Calculated properties

Bis(cyclopentadienyl)nickel adsorbed on a full inhibitor layer of aniline (bound by aniline → C6H6N* + ½ H2; 4.5 per nm²), less one molecule per cell, on bare TiN(100) surface (1.78 nm² slab cell, gas phase at 10 Pa) was studied in transition-state theory on optB88-vdW//r²SCAN+rVV10 (remark: not checked against measurements; with estimated vibrations), where its log10 of the equilibrium site occupancy (fraction of sites) by the intact molecule at 250 °C, neglecting reactions equals -5.4. Within optB88-vdW//r²SCAN+rVV10, the reaction CoCp2 → C10H9Co* + H* (by C-H scission; CoCp2 = bis(cyclopentadienyl)cobalt) at a full inhibitor layer of acetylacetone (enol) (bound by Hacac → C5H7O2* + ½ H2; 2.5 per nm²) on Ru(0001) (clean surface) (cell footprint 1.57 nm²) (remark: not checked against measurements; an unconfirmed saddle; the inhibitors move aside, over an unknown barrier) is found to have a ΔE‡ relative to the separated reactants of -0.05 eV, an energy barrier with respect to the adsorbed state of 1.06 eV and a ΔE$_{TS}$, inhibited minus uninhibited surface, each at its best site of 1.23 eV. The reaction C2H5O* → C2H4O + H* at a full inhibitor layer of ethanol (bound by EtOH → C2H5O* + H*; 5.1 per nm²) on bare C54 TiSi$_{2}$(001) surface (cell footprint 1.57 nm²) was studied in r²SCAN+rVV10 (remark: the slab has a lower form), where its Bader charge of the reacting Ti atom at the transition state equals 1.45 e, its Bader charge of the reacting C atom at the transition state equals 0.64 e, its Bader charge of the reacting O atom at the transition state equals -1.20 e and its Bader charge of the reacting H atom at the transition state equals -0.58 e. The reaction C8H11O2Si* + H* → C6H6 + C2H6O2Si* at a full inhibitor layer of trimethoxy(phenyl)silane (bound by SiPh(OMe)3 + H* → SiC8H11O2* + CH4O; 1.8 per nm²) on amorphous Al$_{2}$O$_{3}$ film surface with an areal OH density of 7.2/nm² (cell footprint 1.11 nm²) was studied in transition-state theory on r²SCAN+rVV10 (remark: this method missed its lab check on layers' densities and losses; one patch of a glass that a learned potential made; the slab has a lower form; with estimated vibrations), where its log10 of the forward pre-exponential factor (in s⁻¹) at 250 °C equals 12.7 and its decadic logarithm of the rate constant for the forward step in s⁻¹ at 250 °C equals -1.3. Within ωB97M-V//r²SCAN+rVV10, the reaction Ru(tmm)(CO)3 → Ru(tmm)(CO)2* + CO (Ru(tmm)(CO)3 = tricarbonyl(trimethylenemethane)ruthenium) at a full inhibitor layer of phenylphosphonic acid (bound by PhPO3H2 + OH* → PC6H6O3* + H2O; 3.4 per nm²), less one molecule per cell, on amorphous SiO2 with 4.1 OH per nm² (1.45 nm² cell) (remark: not checked against measurements; one patch of a glass that a learned potential made; the slab has a lower form) is found to have a final-state energy with products adsorbed, relative to reactants at infinite separation of 1.45 eV. Within transition-state theory on rev-vdW-DF2//r²SCAN+rVV10, the reaction Mo(CO)2(NO)* + H2 → MoH(CO)2(NO)* + H* (with that H on an atom that held the fragment) on amorphous TiO2 with 4.1 OH per nm², carrying the product of O-H* + Mo(MeCp)(CO)2(NO) → O-Mo(CO)2(NO)* + MeCpH (1.46 nm² slab cell, gas phase at 10 Pa) (remark: not checked against measurements; one patch of a glass that a learned potential made; the product can fall back, so it assumes a further step that takes 1 s; with estimated vibrations) is found to have a common logarithm of the net per-site reaction rate in s⁻¹ at 150 °C, competition from other reactions ignored of -9.7, a common logarithm of the net per-site reaction rate in s⁻¹ at 250 °C, competition from other reactions ignored of -9.8, a common logarithm of the net per-site reaction rate in s⁻¹ at 350 °C, competition from other reactions ignored of -9.9 and a common logarithm of the net per-site reaction rate in s⁻¹ at 450 °C, competition from other reactions ignored of -10.0. Within rev-vdW-DF2//r²SCAN+rVV10, the reaction O-H* + GaCl3 → O-GaCl2* + HCl at a full inhibitor layer of (dimethylamino)trimethylsilane (bound by SiMe3(NMe2) + H* → SiC3H9* + C2H7N; 2.5 per nm²), less one molecule per cell, on amorphous HfO2 with 6.7 OH per nm² (1.19 nm² cell) (remark: not checked against measurements; from a constrained structure, not a true saddle; one patch of a glass that a learned potential made; the true top may be higher) is found to have a ΔE‡ relative to the separated reactants of -0.99 eV and a ΔE$_{TS}$, inhibited minus uninhibited surface, each at its best site of -0.08 eV. Within rev-vdW-DF2//r²SCAN+rVV10, the reaction Ru(EtCp)(NC4H4) → Ru(EtCp)* + NC4H4* (Ru(EtCp)(NC4H4) = (ethylcyclopentadienyl)(pyrrolyl)ruthenium) on Pt(111) (clean surface) (cell footprint 1.07 nm²) (remark: r2SCAN+rVV10 missed its lab check on barriers; a lower, reacted state exists; its electronic state is in doubt) is found to have an energy barrier with respect to the adsorbed state of 0.67 eV. The reaction O-H* + MoO2Cl2 → O-MoO2Cl* + HCl at a full inhibitor layer of butylphosphonic acid (bound by BuPO3H2 → PC4H10O3* + H*; 2.8 per nm²) on w-CoO(0001) with a bridging OH density of 5.7 × 10¹⁴ cm⁻² (Co native oxide model) (1.40 nm² slab cell, gas phase at 10 Pa) was studied in transition-state theory on r²SCAN+rVV10 (remark: not checked against measurements; other bonds change too; with estimated vibrations), where its Arrhenius activation energy of the gaseous product's desorption step, 400 °C equals 0.49 eV, its log10 of the product desorption prefactor in s⁻¹ (400 °C) equals 16.7 and its lg(k$_{des}$/s⁻¹) for gaseous product desorption, T = 400 °C equals 13.1. The reaction O-H* + Hf(NMe2)4 → O-Hf(NMe2)3* + HNMe2 (Hf(NMe2)4 = tetrakis(dimethylamido)hafnium) at a full inhibitor layer of (dimethylamino)trimethylsilane (bound by SiMe3(NMe2) + H* → SiC3H9* + C2H7N; 2.5 per nm²) on NH$_{2}$/OH/NH-terminated amorphous Si$_{2}$N$_{2}$O (1.7, 3.4 and 3.4 groups/nm², respectively) (cell footprint 1.18 nm²) was studied in r²SCAN+rVV10 (remark: not checked against measurements; from a constrained structure, not a true saddle; its edge-sharing tetrahedra may be unusually reactive; one patch of a glass that a learned potential made; the slab has a lower form), where its ΔE‡ relative to the separated reactants equals 3.22 eV, its energy barrier with respect to the adsorbed state equals 3.91 eV and its ΔE$_{TS}$, inhibited minus uninhibited surface, each at its best site equals 4.72 eV. Within r²SCAN+rVV10, bis(ethylcyclopentadienyl)ruthenium adsorbed on a full inhibitor layer of ethanol (bound by EtOH + OH* → C2H5O* + H2O; 3.4 per nm²), less one molecule per cell, on amorphous MoO3 with 4.1 OH per nm² (a model of molybdenum's native oxide) (1.46 nm² cell) (remark: one patch of a glass that a learned potential made; the adsorbed precursor is ionized, so this holds only at about one per cell) is found to have a d$_{min}$(Ru_molecule–O_surface) of 2.99 angstrom, a height of the precursor Ru atom above the topmost heavy atom of the undisturbed layer of -0.9 angstrom and a Q$_{Bader}$(adsorbate) of 0.95 e. Within transition-state theory on optB88-vdW//r²SCAN+rVV10, the reaction Ru(EtCp)2 → Ru(EtCp)* + EtCp* (Ru(EtCp)2 = bis(ethylcyclopentadienyl)ruthenium) at a full inhibitor layer of butanoic acid (bound by nPrCOOH → C4H7O2* + ½ H2; 6.1 per nm²) on bare Cu(111) (1.48 nm² cell, gas at 10 Pa) (remark: not checked against measurements; a surface atom is drawn up, over an unknown barrier; from a constrained structure, not a true saddle; the final products' energy is unknown; the inhibitors move aside, over an unknown barrier; with estimated vibrations) is found to have a common logarithm of the net per-site reaction rate in s⁻¹ at 150 °C, competition from other reactions ignored of -39.0, a common logarithm of the net per-site reaction rate in s⁻¹ at 250 °C, competition from other reactions ignored of -31.7 and a common logarithm of the net per-site reaction rate in s⁻¹ at 350 °C, competition from other reactions ignored of -26.6. Within optB88-vdW//r²SCAN+rVV10, the reaction MoF6 → MoF5* + F* at a full inhibitor layer of butylphosphonic acid (bound by BuPO3H2 → PC4H10O3* + ½ H2; 5.9 per nm²) on Mo(110) (clean surface) (cell footprint 1.54 nm²) (remark: not checked against measurements; a structure isn't fully relaxed; from a constrained structure, not a true saddle; its electronic state is in doubt; the inhibitors move aside, over an unknown barrier) is found to have a ΔE‡ relative to the separated reactants of 4.94 eV and a ΔE$_{TS}$, inhibited minus uninhibited surface, each at its best site of 7.69 eV. Within transition-state theory on optB88-vdW//r²SCAN+rVV10, MoCl5 adsorbed on Ge(100)-(2×1), with one H on each dimer atom (1.28 nm² cell, gas at 10 Pa) (remark: not checked against measurements; an electron probably moves on adsorption) is found to have a log10 of the equilibrium site occupancy (fraction of sites) by the intact molecule at 250 °C, neglecting reactions of -3.5. The reaction MoCl5 → MoCl4* + Cl* at a full inhibitor layer of aniline (bound by aniline + OH* → C6H6N* + H2O; 3.8 per nm²) on amorphous-like RuO$_{2}$ layer on Ru(0001) with 3.8 surface OH per nm² (modelling Ru's native oxide) (1.57 nm² slab cell, gas phase at 10 Pa) was studied in transition-state theory on optB88-vdW//r²SCAN+rVV10 (remark: not checked against measurements; from a constrained structure, not a true saddle; its electronic state is in doubt; one patch of a glass that a learned potential made; the adsorbed precursor is ionized, so this holds only at about one per cell; the top may be a constrained point on the way into the layer; with estimated vibrations), where its log k (base 10, k in s⁻¹) for the surface reaction from the adsorbed state at 400 °C equals 4.1. The reaction Ru(dmbd)(CO)3 → Ru(dmbd)(CO)2* + CO* (Ru(dmbd)(CO)3 = tricarbonyl(2,3-dimethylbutadiene)ruthenium) on bare NiSi(010) surface, indexed in Pnma with b as the shortest axis (1.13 nm² slab cell, gas phase at 10 Pa) was studied in transition-state theory on optB88-vdW//r²SCAN+rVV10 (remark: r2SCAN+rVV10 missed its lab check on sticking probabilities; a lower, reacted state exists; the slab has a lower form), where its log10(k$_{rev}$/s⁻¹) at 250 °C equals 6.5. The initial uptake of bis(ethylcyclopentadienyl)ruthenium with no inhibitor on bare Ta(110) versus methylated amorphous SiO2 (a model of SiOCH), with 2.8 Si-CH3 and 1.4 OH per nm² (precursor at 10 Pa) was studied in transition-state theory on rev-vdW-DF2//r²SCAN+rVV10 (no better than guessing on published processes) (remark: this method missed its lab check on sticking probabilities; first steps on ideal surfaces, not a film's selectivity; one patch of a glass that a learned potential made; the limits are for a further step that takes 1 s or no time; the slab may have a lower form; this approach missed its lab check on selectivity; uptake on SiOCH may be too high; uptake on Ta(110) may be too high), where its log10 uptake-rate ratio, Ta(110) over SiOCH, at 150 °C (lower bound) equals 19.1 and its upper bound of log_10(r_Ta(110)/r_SiOCH), r = uptake rate, at 150 °C equals 22.0. The reaction Hf(NMe2)4 → C8H23HfN4* + H* (by C-H scission; Hf(NMe2)4 = tetrakis(dimethylamido)hafnium) at a full inhibitor layer of butylphosphonic acid (bound by BuPO3H2 → PC4H10O3* + ½ H2; 5.4 per nm²), less one molecule per cell, on Co(0001) (clean surface) (1.47 nm² slab cell, gas phase at 10 Pa) was studied in transition-state theory on r²SCAN+rVV10 (remark: not checked against measurements; from a constrained structure, not a true saddle; the final products' energy is unknown; with estimated vibrations), where its common logarithm of the net per-site reaction rate in s⁻¹ at 150 °C, competition from other reactions ignored equals -45.8, its common logarithm of the net per-site reaction rate in s⁻¹ at 250 °C, competition from other reactions ignored equals -38.1 and its common logarithm of the net per-site reaction rate in s⁻¹ at 350 °C, competition from other reactions ignored equals -32.8. Within transition-state theory on r²SCAN+rVV10 (no better than guessing on published processes), the initial uptake of (tert-butylimido)tris(dimethylamido)tantalum with no inhibitor on uncovered Cu(111) compared with a SiOCH surrogate, methylated amorphous SiO$_{2}$ carrying 2.8 Si-bound CH$_{3}$ and 1.4 OH per nm² (precursor partial pressure 10 Pa) (remark: this method missed its lab check on sticking probabilities; first steps on ideal surfaces, not a film's selectivity; one patch of a glass that a learned potential made; the slab may have a lower form; this approach missed its lab check on selectivity; uptake on Cu(111) may be too high; uptake on SiOCH may be too high) is found to have a base-10 logarithm of the uptake rate on Cu(111) relative to SiOCH at 150 °C of 0.0, a base-10 logarithm of the uptake rate on Cu(111) relative to SiOCH at 250 °C of 0.0 and a base-10 logarithm of the uptake rate on Cu(111) relative to SiOCH at 350 °C of -0.3. Within rev-vdW-DF2//r²SCAN+rVV10, the reaction O-H* + MoCl5 → O-MoCl4* + HCl on Si0.5Ge0.5(100), with OH on each dimer's Si and H on its Ge, on alternate sides of the row (1.22 nm² cell) (remark: not checked against measurements; one random arrangement of the alloy) is found to have a final-state energy with products adsorbed, relative to reactants at infinite separation of -1.13 eV, a ΔE$_{r}$ for non-interacting reactants going to non-interacting products of -0.83 eV and an energy cost of desorbing the volatile by-product of 0.31 eV. Within transition-state theory on HSE06-D3(BJ)//r²SCAN+rVV10, the reaction MoO2(acac)* + H2 → MoHO2* + Hacac on amorphous WO3 with 4.1 OH per nm² (a model of tungsten's native oxide), carrying the product of MoO2(acac)2 → MoO2(acac)* + acac* (1.46 nm² slab cell, gas phase at 10 Pa) (remark: not checked against measurements; a structure isn't fully relaxed; one patch of a glass that a learned potential made; the precursor's own reaction is doubtful) is found to have a common logarithm of the net per-site reaction rate in s⁻¹ at 150 °C, competition from other reactions ignored of -9.8, a common logarithm of the net per-site reaction rate in s⁻¹ at 250 °C, competition from other reactions ignored of -7.4, a common logarithm of the net per-site reaction rate in s⁻¹ at 350 °C, competition from other reactions ignored of -5.9 and a common logarithm of the net per-site reaction rate in s⁻¹ at 450 °C, competition from other reactions ignored of -4.7. Within r²SCAN+rVV10, the reaction Hf(NMe2)4 → C8H23HfN4* + H* (by C-H scission, on the surface's metal atoms; Hf(NMe2)4 = tetrakis(dimethylamido)hafnium) at a full inhibitor layer of butanethiol (bound by BuSH → C4H9S* + ½ H2; 5.3 per nm²), less one molecule per cell, on O-precovered W(110) (θ = 0.5 ML, threefold hollows, 2×1 structure) (cell footprint 1.70 nm²) (remark: the reference layer relaxed to a lower form) is found to have a Bader charge of the reacting W atom at the transition state of 0.56 e, a Bader charge of the reacting C atom at the transition state of 0.55 e and a Bader charge of the reacting H atom at the transition state of -0.29 e. The reaction [C5H14NSi]* + Ru(tmm)(CO)3 → [C5H14NSi]Ru(tmm)(CO)2* + CO (Ru(tmm)(CO)3 = tricarbonyl(trimethylenemethane)ruthenium) at a full inhibitor layer of (dimethylamino)trimethylsilane (bound by SiMe3(NMe2) → SiC5H14N* + H*; 2.7 per nm²), less one molecule per cell, on bare CoSi$_{2}$(111) slab with a Si-Co-Si top trilayer (1.10 nm² slab cell, gas phase at 10 Pa) was studied in transition-state theory on rev-vdW-DF2//r²SCAN+rVV10 (remark: not checked against measurements; from a constrained structure, not a true saddle; the final products' energy is unknown; with estimated vibrations), where its common logarithm of the net per-site reaction rate in s⁻¹ at 150 °C, competition from other reactions ignored equals -30.3, its common logarithm of the net per-site reaction rate in s⁻¹ at 250 °C, competition from other reactions ignored equals -25.1 and its common logarithm of the net per-site reaction rate in s⁻¹ at 350 °C, competition from other reactions ignored equals -21.5. Within HSE06-D3(BJ)//r²SCAN+rVV10, the reaction Ru(dmbd)(CO)2* + H2 → RuH(CO)2(dmbd·H)* (and then RuC8H12O2 leaves to the gas) on Si(100)-(2×1), with one H on each dimer atom, carrying the product of Ru(dmbd)(CO)3 → Ru(dmbd)(CO)2* + CO (cell footprint 1.18 nm²) (remark: not checked against measurements; an approximate top, which may be no true saddle) is found to have an energy barrier with respect to the adsorbed state of 1.47 eV and a ΔE‡ relative to the separated reactants of 1.37 eV. Within transition-state theory on r²SCAN+rVV10, the reaction [C4H12NSi]* + Hf(NMe2)4 → NMe2* + [C4H12NSi]Hf(NMe2)3* (Hf(NMe2)4 = tetrakis(dimethylamido)hafnium) at a full inhibitor layer of (dimethylamino)trimethylsilane (bound by SiMe3(NMe2) → SiC4H12N* + CH3*; 1.1 per nm²) on bare WC(0001), ending in W (0.88 nm² cell, gas at 10 Pa) (remark: not checked against measurements; from a constrained structure, not a true saddle; with estimated vibrations) is found to have a log₁₀ of the Arrhenius prefactor for the surface reaction starting from the adsorbed state, in s⁻¹, at 250 °C of 8.3 and a log k (base 10, k in s⁻¹) for the surface reaction from the adsorbed state at 250 °C of -22.9. The reaction O-H* + Ru(dmbd)(CO)3 → O-Ru(CO)3(dmbd·H)* (Ru(dmbd)(CO)3 = tricarbonyl(2,3-dimethylbutadiene)ruthenium) on hydroxylated wurtzite ZnO(0001), with 5.6 bridging OH per nm² (1.08 nm² cell) was studied in optB88-vdW//r²SCAN+rVV10 (remark: r2SCAN+rVV10 missed its lab check on barriers; a lower path may exist; the polar slab has an unscreened field), where its ΔE‡ relative to the separated reactants equals 0.75 eV.